{"compound": "O-deficient orthorhombic Pca2_1 Hf0.25Zr0.75O2 with uncompensated vacancies on 1.56% of the O sites", "system": "no applied stress, random alloy modelled by one Zr24Hf8O63 SQS, single-domain, axis convention: 1 the longest axis, 3 parallel to P on the fluorite-referenced branch", "method": "DFT-PBEsol", "remark": "not checked against measurements", "piezoelectric constant d33 [pm/V]": -3.3, "piezoelectric constant d31 [pm/V]": -1.8, "piezoelectric constant d32 [pm/V]": -2.7, "piezoelectric constant d15 [pm/V]": -2.6, "piezoelectric constant d24 [pm/V]": 8.9, "piezoelectric constant d33,f of a clamped film (along c) [pm/V]": -4.78}
{"compound": "FE o-phase HfO2 (Pca2_1) containing substitutional Al (12.5% of cations, filling adjacent bc cation planes in turn) and compensating O vacancies (3.12% of O sites)", "system": "fully relaxed Hf28Al4O62 supercell, single-domain, x_1 along the long axis and x_3 along P, with P referenced to fluorite", "method": "DFT-HSE06", "remark": "not checked against measurements; the polar phase is strongly distorted; uncertain, as one strain is very soft", "piezoelectric constant d33 [pm/V]": -11.2, "piezoelectric constant d31 [pm/V]": -29.3, "piezoelectric constant d32 [pm/V]": 0.4, "piezoelectric constant d15 [pm/V]": -22.7, "piezoelectric constant d24 [pm/V]": 0.6}
{"compound": "Sc-doped wurtzite GaN with Sc on 12.5% of cation sites", "system": "0 GPa, Ga42Sc6N48 quasirandom supercell, single configuration, one polar domain", "method": "DFT-PBEsol", "remark": "the same calculation in r2SCAN+rVV10 missed its lab check", "piezoelectric constant d33 [pm/V]": 4.8, "piezoelectric constant d31 [pm/V]": -2.2, "piezoelectric constant d15 [pm/V]": -3.5, "piezoelectric constant d33,f of a clamped film (along c) [pm/V]": 3.31}
{"compound": "polar orthorhombic (Pca21) ZrO2 with Te on 12.5% of the cation sites", "system": "stress-free, one quasi-random Zr28Te4O64 cell, single domain, axis 1 the long one and 3 along the polarization as counted from fluorite", "method": "DFT-r2SCAN", "remark": "not checked against measurements", "piezoelectric constant d33 [pm/V]": -0.2, "piezoelectric constant d31 [pm/V]": -4.8, "piezoelectric constant d32 [pm/V]": -1.6, "piezoelectric constant d15 [pm/V]": -7.0, "piezoelectric constant d24 [pm/V]": 9.2, "piezoelectric constant d33,f of a clamped film (along c) [pm/V]": -2.13}
{"compound": "polar o-Hf0.5Zr0.5O2 co-doped with cation-site Sc (6.25%) and anion-site F (3.12%)", "system": "no applied stress, random alloy modelled by one Hf15Zr15Sc2O62F2 SQS, single-domain, axis convention: 1 the longest axis, 3 parallel to P on the fluorite-referenced branch", "method": "DFT-r2SCAN", "remark": "not checked against measurements", "piezoelectric constant d33 [pm/V]": -1.5, "piezoelectric constant d31 [pm/V]": -3.7, "piezoelectric constant d32 [pm/V]": -2.3, "piezoelectric constant d15 [pm/V]": -3.6, "piezoelectric constant d24 [pm/V]": 6.8, "piezoelectric constant d33,f of a clamped film (along c) [pm/V]": -3.22}
{"compound": "wurtzite AlN with Zn on 16.7% of the cation sites and Si on 16.7% of the cation sites", "system": "stress-free, one quasi-random Al32Zn8Si8N48 cell, single domain", "method": "DFT (LDA)", "remark": "the same calculation in r2SCAN+rVV10 missed its lab check", "piezoelectric constant d33 [pm/V]": 4.7, "piezoelectric constant d31 [pm/V]": -2.1, "piezoelectric constant d15 [pm/V]": -3.5, "piezoelectric constant d33,f of a clamped film (along c) [pm/V]": 3.46}
{"compound": "polar o-ZrO2 co-doped with cation-site La (6.25%) and anion-site F (3.12%)", "system": "no applied stress, random alloy modelled by one Zr30La2O62F2 SQS, single-domain, axis convention: 1 the longest axis, 3 parallel to P on the fluorite-referenced branch", "method": "DFT (LDA)", "remark": "not checked against measurements", "piezoelectric constant d33 [pm/V]": -3.9, "piezoelectric constant d31 [pm/V]": -1.0, "piezoelectric constant d32 [pm/V]": -2.0, "piezoelectric constant d15 [pm/V]": -1.8, "piezoelectric constant d24 [pm/V]": 10.6, "piezoelectric constant d33,f of a clamped film (along c) [pm/V]": -4.97}
{"compound": "wurtzite GaN with Zn on 8.33% of the cation sites and Nb on 4.17% of the cation sites", "system": "stress-free, one quasi-random Ga42Zn4Nb2N48 cell, single domain", "method": "DFT-PBEsol", "remark": "the same calculation in r2SCAN+rVV10 missed its lab check", "piezoelectric constant d33 [pm/V]": 3.3, "piezoelectric constant d31 [pm/V]": -1.7, "piezoelectric constant d15 [pm/V]": -3.2, "piezoelectric constant d33,f of a clamped film (along c) [pm/V]": 2.40}
{"compound": "wurtzite AlN alloyed with Ca and Hf at 12.5% and 12.5% of the cation sites, respectively", "system": "0 GPa, Al36Ca6Hf6N48 quasirandom supercell, single configuration, one polar domain", "method": "DFT-HSE06", "remark": "the same calculation in r2SCAN+rVV10 missed its lab check", "piezoelectric constant d33 [pm/V]": 12.9, "piezoelectric constant d31 [pm/V]": -4.9, "piezoelectric constant d15 [pm/V]": -2.9, "piezoelectric constant d33,f of a clamped film (along c) [pm/V]": 8.10}
{"compound": "polar orthorhombic (Pca21) ZrO2 with Mo on 6.25% of the cation sites and compensating vacancies on 3.12% of the cation sites", "system": "stress-free, one quasi-random Zr29Mo2O64 cell, single domain, axis 1 the long one and 3 along the polarization as counted from fluorite", "method": "DFT (LDA)", "remark": "not checked against measurements", "piezoelectric constant d33 [pm/V]": -3.7, "piezoelectric constant d31 [pm/V]": -2.4, "piezoelectric constant d32 [pm/V]": -2.2, "piezoelectric constant d15 [pm/V]": -2.6, "piezoelectric constant d24 [pm/V]": 8.4, "piezoelectric constant d33,f of a clamped film (along c) [pm/V]": -5.29}
{"compound": "wurtzite AlN with Be on 16.7% of the cation sites and Sn on 16.7% of the cation sites", "system": "stress-free, one quasi-random Al32Be8Sn8N48 cell, single domain", "method": "DFT-PBEsol", "remark": "the same calculation in r2SCAN+rVV10 missed its lab check", "piezoelectric constant d33 [pm/V]": 6.3, "piezoelectric constant d31 [pm/V]": -2.7, "piezoelectric constant d15 [pm/V]": -3.4, "piezoelectric constant d33,f of a clamped film (along c) [pm/V]": 4.57}
{"compound": "o-ZrO2:Ge (Pca2₁, 6.25% of cations) with the dopants filling successive neighbouring cation planes stacked along [010]", "system": "fully relaxed Zr30Ge2O64 supercell, single-domain, x_1 along the long axis and x_3 along P, with P referenced to fluorite", "method": "DFT (LDA)", "remark": "not checked against measurements", "piezoelectric constant d33 [pm/V]": -4.8, "piezoelectric constant d31 [pm/V]": 0.0, "piezoelectric constant d32 [pm/V]": -4.3, "piezoelectric constant d15 [pm/V]": -4.3, "piezoelectric constant d24 [pm/V]": 13.8, "piezoelectric constant d33,f of a clamped film (along c) [pm/V]": -6.16}
{"compound": "polar orthorhombic (Pca21) ZrO2 with Al on 6.25% of the cation sites and Ta on 6.25% of the cation sites", "system": "stress-free, one quasi-random Zr28Al2Ta2O64 cell, single domain, axis 1 the long one and 3 along the polarization as counted from fluorite", "method": "DFT-r2SCAN", "remark": "not checked against measurements", "piezoelectric constant d33 [pm/V]": -2.4, "piezoelectric constant d31 [pm/V]": -9.6, "piezoelectric constant d32 [pm/V]": -2.7, "piezoelectric constant d15 [pm/V]": -8.5, "piezoelectric constant d24 [pm/V]": 11.1, "piezoelectric constant d33,f of a clamped film (along c) [pm/V]": -5.07}
{"compound": "wurtzite Al0.75Sc0.25N co-doped with Si on 8.33% of cation sites and C on 8.33% of anion sites", "system": "0 GPa, Al32Sc12Si4C4N44 quasirandom supercell, single configuration, one polar domain", "method": "r2SCAN+rVV10", "remark": "this method missed its lab check", "piezoelectric constant d33 [pm/V]": 15.8, "piezoelectric constant d31 [pm/V]": -5.6, "piezoelectric constant d15 [pm/V]": -2.2, "piezoelectric constant d33,f of a clamped film (along c) [pm/V]": 9.91}
{"compound": "Pca2₁ ZrO2 with 3.12% Mg on cation sites, compensated by vacancies on 1.56% of O sites", "system": "no applied stress, random alloy modelled by one Zr31MgO63 SQS, single-domain, axis convention: 1 the longest axis, 3 parallel to P on the fluorite-referenced branch", "method": "DFT-HSE06", "remark": "not checked against measurements", "piezoelectric constant d33 [pm/V]": -1.3, "piezoelectric constant d31 [pm/V]": -4.3, "piezoelectric constant d32 [pm/V]": -2.7, "piezoelectric constant d15 [pm/V]": -4.3, "piezoelectric constant d24 [pm/V]": 7.5, "piezoelectric constant d33,f of a clamped film (along c) [pm/V]": -3.21}
{"compound": "Lu-doped wurtzite AlN with Lu on 8.33% of cation sites", "system": "0 GPa, Al44Lu4N48 quasirandom supercell, single configuration, one polar domain", "method": "DFT-HSE06", "remark": "the same calculation in r2SCAN+rVV10 missed its lab check", "piezoelectric constant d33 [pm/V]": 7.5, "piezoelectric constant d31 [pm/V]": -3.0, "piezoelectric constant d15 [pm/V]": -2.8, "piezoelectric constant d33,f of a clamped film (along c) [pm/V]": 5.32}
{"compound": "O-deficient orthorhombic Pca2_1 ZrO2 with uncompensated vacancies on 6.25% of the O sites", "system": "fully relaxed Zr32O60 supercell, single-domain, x_1 along the long axis and x_3 along P, with P referenced to fluorite", "method": "DFT (LDA)", "remark": "not checked against measurements", "piezoelectric constant d33 [pm/V]": -9.5, "piezoelectric constant d31 [pm/V]": 1.2, "piezoelectric constant d32 [pm/V]": -2.1, "piezoelectric constant d15 [pm/V]": -1.7, "piezoelectric constant d24 [pm/V]": 8.3, "piezoelectric constant d33,f of a clamped film (along c) [pm/V]": -9.80}
{"compound": "Zn-doped wurtzite BeO with Zn on 8.33% of cation sites", "system": "0 GPa, Be44Zn4O48 quasirandom supercell, single configuration, one polar domain", "method": "DFT-PBEsol", "remark": "not checked against measurements", "piezoelectric constant d33 [pm/V]": 1.4, "piezoelectric constant d31 [pm/V]": -0.8, "piezoelectric constant d15 [pm/V]": -1.0, "piezoelectric constant d33,f of a clamped film (along c) [pm/V]": 1.09}
{"compound": "polar orthorhombic (Pca21) Hf0.5Zr0.5O2 with In on 12.5% of the cation sites and Ta on 12.5% of the cation sites", "system": "no applied stress, random alloy modelled by one Hf12Zr12In4Ta4O64 SQS, single-domain, axis convention: 1 the longest axis, 3 parallel to P on the fluorite-referenced branch", "method": "DFT-HSE06", "remark": "not checked against measurements", "piezoelectric constant d33 [pm/V]": -2.4, "piezoelectric constant d31 [pm/V]": -10.3, "piezoelectric constant d32 [pm/V]": -1.0, "piezoelectric constant d15 [pm/V]": -6.7, "piezoelectric constant d24 [pm/V]": 5.4, "piezoelectric constant d33,f of a clamped film (along c) [pm/V]": -4.55}
{"compound": "Pca2₁ ZrO2 with 12.5% Tm on cation sites, compensated by vacancies on 3.12% of O sites", "system": "no applied stress, random alloy modelled by one Zr28Tm4O62 SQS, single-domain, axis convention: 1 the longest axis, 3 parallel to P on the fluorite-referenced branch", "method": "DFT-PBEsol", "remark": "not checked against measurements; functionals disagree widely", "piezoelectric constant d33 [pm/V]": -0.9, "piezoelectric constant d33,f of a clamped film (along c) [pm/V]": -1.55}
{"compound": "wurtzite Al0.67Sc0.33N alloyed with Zn and Hf at 8.33% and 8.33% of the cation sites, respectively", "system": "0 GPa, Al24Sc16Hf4Zn4N48 quasirandom supercell, single configuration, one polar domain", "method": "DFT-r2SCAN", "remark": "the same calculation in r2SCAN+rVV10 missed its lab check; uncertain, as one strain is very soft; functionals disagree widely", "piezoelectric constant d33 [pm/V]": 39.7}
{"compound": "wurtzite AlN with Lu on 50% of the cation sites", "system": "stress-free, one quasi-random Al24Lu24N48 cell, single domain", "method": "r2SCAN+rVV10", "remark": "this method missed its lab check", "piezoelectric constant d33 [pm/V]": 40.2, "piezoelectric constant d31 [pm/V]": -16.0, "piezoelectric constant d15 [pm/V]": -1.8, "piezoelectric constant d33,f of a clamped film (along c) [pm/V]": 16.02}
{"compound": "wurtzite GaN alloyed with Li and Nb at 4.17% and 4.17% of the cation sites, respectively", "system": "0 GPa, Ga44Li2Nb2N48 quasirandom supercell, single configuration, one polar domain", "method": "DFT-r2SCAN", "remark": "the same calculation in r2SCAN+rVV10 missed its lab check", "piezoelectric constant d33 [pm/V]": 3.0, "piezoelectric constant d31 [pm/V]": -1.4, "piezoelectric constant d15 [pm/V]": -2.8, "piezoelectric constant d33,f of a clamped film (along c) [pm/V]": 2.26}
{"compound": "polar orthorhombic (Pca21) Hf0.5Zr0.5O2 with Pb on 6.25% of the cation sites and compensating vacancies on 3.12% of the O sites", "system": "stress-free, one quasi-random Hf15Zr15Pb2O62 cell, single domain, axis 1 the long one and 3 along the polarization as counted from fluorite", "method": "r2SCAN+rVV10", "remark": "not checked against measurements", "piezoelectric constant d33 [pm/V]": -2.0, "piezoelectric constant d31 [pm/V]": -2.7, "piezoelectric constant d32 [pm/V]": -3.6, "piezoelectric constant d15 [pm/V]": -2.8, "piezoelectric constant d24 [pm/V]": 7.1, "piezoelectric constant d33,f of a clamped film (along c) [pm/V]": -3.97}
{"compound": "wurtzite AlN alloyed with Zn and Zr at 8.33% and 8.33% of the cation sites, respectively", "system": "0 GPa, Al40Zn4Zr4N48 quasirandom supercell, single configuration, one polar domain", "method": "DFT-PBEsol", "remark": "the same calculation in r2SCAN+rVV10 missed its lab check", "piezoelectric constant d33 [pm/V]": 9.2, "piezoelectric constant d31 [pm/V]": -3.7, "piezoelectric constant d15 [pm/V]": -3.7, "piezoelectric constant d33,f of a clamped film (along c) [pm/V]": 6.29}
{"compound": "wurtzite-phase Al0.75Sc0.25N in which arsenic occupies 2.08% of the anion positions", "system": "0 GPa, Al36Sc12N47As quasirandom supercell, single configuration, one polar domain", "method": "DFT-r2SCAN", "remark": "the same calculation in r2SCAN+rVV10 missed its lab check", "piezoelectric constant d33 [pm/V]": 12.7, "piezoelectric constant d31 [pm/V]": -4.7, "piezoelectric constant d15 [pm/V]": -2.3, "piezoelectric constant d33,f of a clamped film (along c) [pm/V]": 8.23}
{"compound": "wurtzite GaN alloyed with Ca and Ti at 16.7% and 16.7% of the cation sites, respectively", "system": "0 GPa, Ga32Ca8Ti8N48 quasirandom supercell, single configuration, one polar domain", "method": "DFT (LDA)", "remark": "the same calculation in r2SCAN+rVV10 missed its lab check", "piezoelectric constant d33 [pm/V]": 9.0, "piezoelectric constant d31 [pm/V]": -3.9, "piezoelectric constant d15 [pm/V]": -4.4, "piezoelectric constant d33,f of a clamped film (along c) [pm/V]": 5.29}
{"compound": "wurtzite Al0.83Sc0.17N with charge-compensating vacancies on 4.17% of cation sites and 4.17% of N sites", "system": "0 GPa, Al38Sc8N46 quasirandom supercell, single configuration, one polar domain", "method": "DFT-r2SCAN", "piezoelectric constant d33 [pm/V]": 15.2, "piezoelectric constant d31 [pm/V]": -5.4, "piezoelectric constant d15 [pm/V]": -2.6, "piezoelectric constant d33,f of a clamped film (along c) [pm/V]": 9.73}
{"compound": "wurtzite AlN alloyed with Zn and Sn at 12.5% and 12.5% of the cation sites, respectively", "system": "0 GPa, Al36Zn6Sn6N48 quasirandom supercell, single configuration, one polar domain", "method": "DFT (LDA)", "remark": "the same calculation in r2SCAN+rVV10 missed its lab check", "piezoelectric constant d33 [pm/V]": 6.4, "piezoelectric constant d31 [pm/V]": -2.8, "piezoelectric constant d15 [pm/V]": -4.4, "piezoelectric constant d33,f of a clamped film (along c) [pm/V]": 4.60}
{"compound": "Pca2_1 HfO2:(Al,Si) with 12.5% Al and 6.25% Si on the cation sublattice and 3.12% charge-compensating V_O on the O sublattice", "system": "no applied stress, random alloy modelled by one Hf26Al4Si2O62 SQS, single-domain, axis convention: 1 the longest axis, 3 parallel to P on the fluorite-referenced branch", "method": "r2SCAN+rVV10", "remark": "not checked against measurements; uncertain, as one strain is very soft", "piezoelectric constant d33 [pm/V]": -4.3, "piezoelectric constant d31 [pm/V]": 0.1, "piezoelectric constant d32 [pm/V]": -3.3, "piezoelectric constant d15 [pm/V]": -4.4, "piezoelectric constant d24 [pm/V]": 16.6}
{"compound": "polar orthorhombic (Pca21) Hf0.5Zr0.5O2 with Al on 12.5% of the cation sites and W on 6.25% of the cation sites", "system": "no applied stress, random alloy modelled by one Hf13Zr13Al4W2O64 SQS, single-domain, axis convention: 1 the longest axis, 3 parallel to P on the fluorite-referenced branch", "method": "r2SCAN+rVV10", "remark": "not checked against measurements; uncertain, as one strain is very soft", "piezoelectric constant d33 [pm/V]": -4.3, "piezoelectric constant d31 [pm/V]": -16.7, "piezoelectric constant d32 [pm/V]": -2.9, "piezoelectric constant d15 [pm/V]": -16.9, "piezoelectric constant d24 [pm/V]": 6.8}
{"compound": "wurtzite GaN with O on 6.25% of the anion sites and compensating vacancies on 2.08% of the cation sites", "system": "stress-free, Ga47N45O3 cell, single domain", "method": "DFT-PBEsol", "remark": "the same calculation in r2SCAN+rVV10 missed its lab check", "piezoelectric constant d33 [pm/V]": 2.8, "piezoelectric constant d31 [pm/V]": -1.6, "piezoelectric constant d15 [pm/V]": -3.5, "piezoelectric constant d33,f of a clamped film (along c) [pm/V]": 2.00}